Crystal	Space group	Functional	Enthalpy of formation [eV per atom]
BaAu11Zn	C2/m	PET-OMat-S (machine-learned potential)	-0.2